DFT results

molybdenum gallium carbide Mo2Ga2C [No. 194], [0001] axis strained uniaxially by +0.8% | optPBE-vdW | electronic DOS in a window of about ±0.2 eV centered on the Fermi energy 0.433 states/eV per atom | strain energy per atom 0.834 meV atom⁻¹ | uniaxial stress (tension positive) 2.027 GPa
ordered TiSi0.5Ge0.5 [No. 12], ε_biax = +0.5% in the (100) plane | PET-OMat-S (machine-learned potential) | volume per atom 16 Å³/atom
Hf3TaFe4 [P4/mmm] | PBEsol+SOC | magnetization M 0.1 μB per atom
intermetallic Co2Cu5Ni5 [No. 12] | r²SCAN+rVV10 (remark: doubtful: it includes the strain energy of another functional's geometry) | enthalpy of formation 0.1 eV per atom